Calculated properties

SnPt3S3Se3Te2 (Pm)
functional: DFT-PBEsol
mean distance from Pt to its 6 nearest neighbours: 2.489 Å
mean distance from Sn to its 6 nearest neighbours: 2.797 Å